First-principles data

PBEsol ΔSCF on r²SCAN geometries predicts that an O atom (bonded to 2 Zr at 2.08 to 2.28 Å and 2 Hf at 2.16 to 2.21 Å; 2.4 Å from the defect's centre; 4.1 Å into the orthorhombic Hf0.5Zr0.5O2 from the electrode's outer plane that the polarization points away from) at an O vacancy (3.8 Å into the orthorhombic Hf0.5Zr0.5O2 from the electrode's outer plane that the polarization points away from) in a stack of TiN(111)/o-Hf0.5Zr0.5O2/TiN(111) capacitor with 5.6 excess O atoms/nm² (remark: atoms' shifts narrowly missed their lab check; one small model of the interface; the oxide has a head-to-head domain wall) has a XPS binding-energy shift of O 1s from the same atom's defect-free value of 0.08 eV, an initial-state O 1s binding energy shift relative to the same atom in the defect-free structure of 0.18 eV and a final-state relaxation contribution to the O 1s BE shift vs. the same atom with no defect of -0.10 eV. PBE0-D3(BJ) gives the gas-phase reaction Al(dmap)Cl2 → AlHCl2 + CH3N(CH3)CH2C(CH3)O (dmap: 1-dimethylamino-2-propoxide) (remark: the same calculation in ωB97M-V missed its lab check on main-group barriers; the saddle lies below the separated products) an activation enthalpy ΔH‡ at 298 K, one step of 239.6 kJ/mol and a transition-state entropy relative to reactants at 298 K and 1 bar, one step of 4 J/(mol K). r2SCAN gives Ir (Fm-3m, #225) (constant hydrostatic P = −2 GPa, tension ∥ [100], other σ_ij relaxed, σ and ε referenced to the state under P alone) (remark: past the first instability in r2SCAN) a ΔV/V_0 at 12.5% tensile strain of 6.4 %, a ΔV/V_0 at 15% tensile strain of 7.6 %, a ΔV/V_0 at 17.5% tensile strain of 8.8 %, a ΔV/V_0 at 20% tensile strain of 10.1 %, a ΔV/V_0 at 22.5% tensile strain of 11.4 % and a ΔV/V_0 at 25% tensile strain of 12.6 %. ωB97M-V//ωB97X-D3(BJ) predicts that the gas-phase dissociative ionization e⁻ + Ni(N2) → Ni⁺ + N2 + 2 e⁻ (remark: not checked against measurements; unsure, as CCSD(T) disagrees) has a thermodynamic threshold (T = 0 K) of 7.73 eV. LAK on r²SCAN geometries predicts that an O atom (bonded to 3 In and 1 Zn; to 2 In and 1 Zn without the defect; 2.47 Å from the defect) at interstitial H (charge -1; as a hydroxyl; nearest metals Zn at 2.6 Å, In at 2.7 Å, In at 2.8 Å, Zn at 2.9 Å and In at 3.1 Å) in amorphous In-Zn oxide (In:Zn = 2:1) (remark: such values missed their lab check; a learned potential made the glass; it may ionize in a larger cell; metals trap two of the electrons, and in HSE06 such forms are almost never as stable as charge +1) has an oxygen-17 quadrupolar coupling C_Q of 3.72 MHz. ωB97M-V//PBE0-D3(BJ) predicts that the gas-phase reaction SbMe2(OiPr) → SbMe2 + OiPr (remark: not checked against measurements) has a bond dissociation enthalpy at 298 K of 295.2 kJ/mol, a reaction Gibbs energy, Δ_rG, at T = 298 K and p = 1 bar of 242 kJ/mol, a reaction Gibbs energy, Δ_rG, at T = 500 K and p = 1 bar of 205 kJ/mol and a reaction Gibbs energy, Δ_rG, at T = 700 K and p = 1 bar of 167 kJ/mol. LAK + Boltzmann transport with a constant mean free path predicts that Ba4Bi3 (I-43d) (r2SCAN structure) (remark: not checked against measurements; without dispersion, so weakly bound layers or chains may lie too far apart) has a transverse ordinary magnetoresistance Δρ/ρ_0 (three-axis mean, B × mean free path = 100 T·nm) of 1.4 %, a transverse ordinary magnetoresistance Δρ/ρ_0 (three-axis mean, B × mean free path = 1000 T·nm) of 27 %, a longitudinal orbital MR (three-axis average, field × mean free path = 100 T nm) of 0.73 % and a longitudinal orbital MR (three-axis average, field × mean free path = 1000 T nm) of 7.8 %. LAK on r²SCAN geometries predicts that c-Ge (Fd-3m) at a substitutional P doping level of 8.1×10²⁰ cm⁻³ (atomic fraction 1.85%) (periodic charge-neutral doping, pristine r2SCAN lattice constants, SOC not included, using the L-valley conduction band edge) (remark: not checked against measurements) has an E(lowest split CBM level, doped) − E_CBM(undoped) of -0.149 eV, a Bloch spectral weight of the lowest-lying level of the split CB edge of 88 %, a doping-induced shift of the second-lowest level of the split conduction band edge of 0.436 eV and a spectral weight of the second-lowest level of the split conduction band edge of 11 %.